Calculated properties

ωB97X-D3(BJ) run on the transition state of the gas-phase protolysis RuCl4 + (CH3)2NNH2 → Ru(CH3N(CH3)NH)Cl3 + HCl, singlet path finished: magnitude of the imaginary wavenumber = 793 cm^-1, q_Hirshfeld (first reactant fragment) = -0.40 e
PBEsol on r²SCAN geometries run on trimolybdenum silicide (Pm-3n, #223), point defect Al_Mo (remark: not checked against measurements) finished: solution energy of Al relative to bulk Al and bulk Mo = 0.98 eV
GGA-PBEsol run on hydroxylated (101) face of α-cristobalite SiO2 with 4.9 OH nm⁻² present as single silanols, band of the Si-O stretch of OH bonded to Hf and Si (one mode per cell) at the reacting site after the step O-HfCl3* + iPrOH → O-HfCl2(OiPr)* + HCl (earlier: HfCl4 binds at O-H and loses Cl as HCl), A_cell = 1.6 nm² (remark: another conformer than in r2SCAN+rVV10; the product may have lower forms) finished: mean bond length ⟨r⟩ of the stretching bonds = 1.680 angstrom
rev-vdW-DF2 with HSE06 band edges run on paraguanajuatite (bismuth selenide), point defect Rh_Bi, each chemical potential set to the energy per atom of the pure element (remark: not checked against measurements) finished: defect formation energy with EF halfway between the VBM and CBM = 0.77 eV, preferred defect charge q with the electron chemical potential at mid-gap = 0.00 e
optB88-vdW//rev-vdW-DF2 run on Cl/WSi2(112) (tetragonal, Si termination, F precoverage 14.5 nm⁻²), lateral cell area: 1.24 nm² (remark: the same calculation in rev-vdW-DF2 missed its lab check on clean surfaces; the surface itself rearranges; the layer rearranges into a lower form than its reference; the layer has a lower arrangement that the search missed; may include a further rebuilding of the surface) finished: adsorption energy ΔE_ads (exothermic negative) = -2.80 eV
HISS run on hydrogen interstitial in low-density a-InGaZnO4 with a density of 5.24 g cm⁻³, N = 168 atoms, sample 2, EF − E_CBM = 0, with respect to ½H2 (remark: a learned potential made the glass; not checked against measurements; includes a lasting rearrangement of the glass) finished: defect formation energy at the lowest-energy site (q = -1, OH beside two trapped electrons) = -0.37 eV
r²SCAN run on amorphous-phase Ga2O3, Ga atom (bonded to 4 O; to 5 O without the defect; 3.89 Å from the defect) at an O vacancy holding one H (charge +1; as H on metal; the missing O was bonded to 3 Ga; nearest metals Ga at 1.9 Å, Ga at 2.2 Å, Ga at 2.2 Å, Ga at 3.2 Å and Ga at 3.4 Å) (remark: not checked against measurements; a learned potential made the glass; without the cell's charged background, about 0.2 eV higher per unit of positive charge; with the core hole its sign may differ) finished: initial-state contribution to the Ga 1s binding energy shift from the average over Ga atoms in the defect-free film = 0.53 eV, initial-state Ga 1s core-level shift (CLS) from the same atom's binding energy in the pristine structure = 0.16 eV
r²SCAN run on MoN (Pnma), Pd on Mo's site, rich limits set by the pure elements or spontaneous vacancies, ignoring other compounds (remark: not checked against measurements; the perfect host can distort, which makes this less sure) finished: solution energy of Pd under Mo-rich conditions, relative to bulk Pd = 2.99 eV, solution energy of Pd under N-rich conditions, relative to bulk Pd = 1.97 eV
HSE run on HZO (Pc, #7), Y_Zr–Y_Zr complex, polar orthorhombic phase, Hf and Zr in alternate (001) planes, charge -1, spin 1/2, about C1 symmetry, nucleus: O with 2 Hf at 2.05 to 2.25 Å and 1 Zr at 2.18 Å, 2.38 Å from the atom with the most spin (remark: this charge is never the stable one) finished: p-projected spin magnetization within the atom's PAW sphere = 0.203 electrons
ωB97X-D3(BJ) run on transition state of the gas-phase protolysis Pt(MeCp)(CH3)F2 + HF → Pt(MeCp)F3 + CH4, singlet pathway finished: Pt-C distance (breaking bond) = 2.24 angstrom, Pt–C Mayer BO (bond being broken) = 0.51, H-F distance (breaking bond) = 1.33 angstrom, H–F Mayer BO (bond being broken) = 0.29, length of the developing platinum–fluorine bond = 2.11 angstrom, Mayer bond order of the forming Pt-F bond = 0.38
HSE06 on r²SCAN+rVV10 geometries run on polar o-Hf0.5Zr0.5O2 with 6.25% of the cations replaced by Mg and 3.12% of the O sites left vacant as compensation, (001) epitaxial film, 0% biaxial strain, alloy modeled by one Hf15Zr15Mg2O62 SQS, polarization reversal of 32 formula units along the lowest path found without constraints finished: calculated band-gap energy (at the transition state) = 5.71 eV
HSE06-D3(BJ)//r²SCAN+rVV10 run on β-ZrF4(100) decorated with a single ZrF4 unit, reaction Zr* + F* + SiI4(g) → ZrI* + SiFI3(g) at the added Zr atom (originally bonded to 6 F), A = 1.54 nm² per surface cell (remark: not checked against measurements) finished: ligand-uptake reaction energy = -0.25 eV
DD-RSH-CAM run on GaAl7N8 (Cm), C on Al's site, an ordered alloy, on the 4b site with 4 N neighbours at a mean 1.89 Å finished: nearest-neighbour C–N distance, charge state -3 = 1.28 angstrom, C displacement from the ideal lattice site, charge state -3 = 1.81 angstrom
r²SCAN+rVV10//rev-vdW-DF2 run on Si3H8* + F* -> SiH3SiH2SiH2* + HF* on Si/Ti-terminated C54 TiSi2 (131) (lattice parameters a < b < c) (remark: not checked against measurements; a bond is so stretched that an adsorbate may be little more than its pieces) finished: ΔE_rxn (species adsorbed separately) = 0.92 eV
RPBE//rev-vdW-DF2 run on reaction Al(MeCp)(CH3)2* → Al(CH3)2* + (MeCp)* on Al-terminated D023-ZrAl3(110) (remark: no saddle, as the path falls straight to the products) finished: peak energy of the proposed reaction pathway with respect to the adsorbed reactant = 0.03 eV, maximum energy along the proposed reaction path, relative to the gas-phase reactant = -0.11 eV
ωB97M-V/SMD//B3LYP-D4 run on the aqueous cleavage of the Ge-Ge bond of Ge(OH)F2-GeH3 (a cluster model of germanium) by HF2⁻, 3 further explicit waters, etchant at 1 mol/L, associative path (remark: this method missed its lab check) finished: ΔE_elec(TS4), 2 H transfers, referenced to separated reactants = 60.9 kJ mol⁻¹, ΔE_elec of the product complex vs. separated reactants = -67.6 kJ mol⁻¹
RPBE on r²SCAN geometries run on AlNTi2 (P63/mmc, #194), vacancy-mediated vanadium diffusion, on the Al sublattice, in a pair with one Al vacancy (remark: the same calculation in r2SCAN missed its lab check; an upper bound) finished: activation energy of diffusion at a fixed vacancy concentration = 0.85 eV
HSE06 on r²SCAN geometries run on indium phosphide (F-43m, #216), vacant P site at the P-core Lomer edge dislocation, Burgers vector 1/2⟨110⟩, line along ⟨110⟩, glide plane (001), core structure: 5/7 ring, one defect per 16.7 Å of line (remark: not checked against measurements; the crystal between the cell's cores is strongly sheared) finished: equilibrium charge state q at the dislocation core for EF = E_VBM + Eg/2 = 1 e, stable q (bulk site, EF − EV = Eg/2) = 1 e, (+3/+1) transition level above the bulk valence band maximum for the defect in bulk material = 0.28 eV, (+1/-1) transition level above the bulk valence band maximum for the defect in bulk material = 1.07 eV
DFT-LDA run on polar orthorhombic (Pca21) Hf0.75Zr0.25O2 with Ca on 3.12% of the cation sites and compensating vacancies on 1.56% of the O sites, stress-free, one quasi-random Hf23Zr8CaO63 cell finished: orientationally averaged static dielectric constant, clamped cell = 21.9, static relative permittivity εr along the long axis a at constant strain = 19.5, constant-strain static dielectric constant, b-axis component = 23.5, ε33^S (static, polar axis c) = 22.7
r²SCAN+rVV10//rev-vdW-DF2 run on splitting of SiH3N(CH3)2* into N(CH3)2* and SiH3* on the silicon-terminated (10-12) face of TaSi2 already carrying 15.7 adsorbed fluorine atoms per square nanometer, lateral cell area: 1.53 nm² (remark: the same calculation in rev-vdW-DF2 missed its lab check on clean surfaces' barriers; the layer has a lower arrangement that the search missed; the barrier may be too high, as the path starts above the reactants' lowest state; the surface itself rearranges; counts from the reactant's rearranged layer; the top may be too high, as its layer is in a higher form than the reactant's; the search may have missed a lower arrangement of the layer; may include a further rebuilding of the surface; only an estimate, as no saddle converged) finished: transition-state energy referenced to the vapor-phase reactant = 1.21 eV
optB88-vdW on rev-vdW-DF2 geometries run on unmodified iridium (111), ordered monolayer of the phosphonic acid C11H25O4P (R-PO(OH)2 → RPO3H* + ½ H2, R = 11-hydroxyundecyl) (remark: not checked against measurements; a thicker slab probably binds a little more strongly; a small difference, which magnifies errors) finished: incremental reaction energy per added molecule (3.93 → 4.49 nm⁻², negative if exothermic) = -2.0 eV, incremental reaction energy per added molecule (4.49 → 5.24 nm⁻², negative if exothermic) = -2.2 eV
HSE run on magnesium oxide, point defect Zn_Mg, spin magnetic moments of 1 and 0 μB in charge states +1 and 0, respectively (remark: such energies were too low in their lab check) finished: vertical emission energy for radiative electron capture at charge state +1 = 5.56 eV, vertical optical transition energy for hole ionization at q = +1 = 0.98 eV
r²SCAN run on amorphous oxide with a metal composition of In:Ga:Zn = 2:1:3, O atom (bonded to 1 In and 3 Zn; 2.74 Å from the defect) at an O vacancy holding two H (charge 0; as two H on metals; the missing O was bonded to 3 In and 1 Zn; nearest metals In at 2.0 Å, In at 2.1 Å, Zn at 2.5 Å, In at 2.6 Å and Zn at 3.2 Å) (remark: such values missed their lab check; a learned potential made the glass) finished: C_Q(¹⁷O) = -1.11 MHz, EFG asymmetry parameter η = 0.42
rev-vdW-DF2//r²SCAN+rVV10 run on CuCl(110), reaction Cu(TMEDA)* + Cl* → Cu vacancy + CuCl(TMEDA)(g) (TMEDA = tetramethylethylenediamine) at a top Cu atom (originally bonded to 3 Cl), A = 1.60 nm² per surface cell (remark: not checked against measurements; the whole slab distorted, so it may not be the real surface) finished: energy cost of releasing the etch product from the surface into the gas phase = 1.85 eV
r²SCAN run on In vacancy near the interface of In0.5Ga0.5As strained in-plane to the InP(001) lattice, d = 3.7 Å from interface 1 into InP, NN: 4 P (remark: one site in one model; shallow levels aren't counted; the defect moves or rebonds away from this site) finished: equilibrium defect charge state across the full band gap of In0.5Ga0.5As = 1 e
ωB97X-D3(BJ) run on gaseous RhH3F3 (remark: a species has a lower, rearranged form) finished: permanent dipole moment = 3.69 D
DFT-LDA run on polar o-phase of Hf0.5Zr0.5O2 (Pca2₁), in-plane lattice fixed to the polar phase's (011) plane at 0% biaxial strain, most stable orientation of this phase, one Hf16Zr16O64 special quasirandom structure (remark: not checked against measurements) finished: calculated band-gap energy = 4.05 eV
binary-encounter-Bethe (BEB) theory on G0W0 levels//ωB97X-D3(BJ) run on gaseous Co(CO), name: carbonylcobalt (remark: not checked against measurements; spin-contaminated) finished: peak total electron-impact ionisation cross-section = 8.08 Å², electron energy at the ionization cross section maximum = 98 eV
B2GP-PLYP-D3(BJ)//ωB97X-D3(BJ) run on gas-phase dissociative ionization e⁻ + Co(CO)(NO)(PMe3) → Co(CO)(PMe3) + NO⁺ + 2 e⁻ (remark: not checked against measurements; spin-contaminated; an electronic state is unsure) finished: thermochemical threshold Eth(0 K) = 11.73 eV
ωB97X-D3(BJ) run on protolytic elimination of HCl from GeCl4 + CH3C(O)OH to form GeCl3OC(CH3)(O) in the gas phase finished: S(products) − S(reactants) at 298 K and 1 bar = -11.9 J/(mol K), ZPE correction to ΔH_rxn = -11.9 kJ mol⁻¹
r²SCAN+rVV10 run on AlN(10-10) (clean surface), etch step *AlCl + HCl(g) → *AlCl-Cl + H (on 1 N), where Cl is shared with Al (HCl splitting its H-Cl bond; once the site has reacted with 1 HCl), 0.93 nm² slab model (remark: the molecule first splits at other atoms; the saddle covers only a later part of the step) finished: zero-point correction to the activation barrier (from the start of the path) = -0.02 eV, zero-point energy difference, transition state minus isolated reactants = 0.14 eV
optB88-vdW//rev-vdW-DF2 run on splitting of surface-bound SiCl4 into surface-bound SiCl3 and Cl on the Co/Si-terminated (100) face of CoSi already carrying 3.4 CH2CHCH2 adsorbates per square nanometer, lateral cell area: 1.17 nm² (remark: the same calculation in rev-vdW-DF2 missed its lab check on clean surfaces' barriers; the layer rearranges into a higher form than its reference, and a lower one may exist; it binds differently on the clean surface) finished: change in apparent activation energy relative to the clean surface, both measured from the gas phase = 0.57 eV